* P1 S3 Y4 (space group Pm-3m): r2SCAN mean Bader basin volume (Y) 15.2 Å³, mean Bader basin volume (P) 30.2 Å³, mean Bader basin volume (S) 27.1 Å³
* Nb6SnSb (space group Pm-3): r2SCAN mean Bader basin volume (Nb) 17.1 Å³, mean Bader basin volume (Sn) 22.3 Å³, mean Bader basin volume (Sb) 23.2 Å³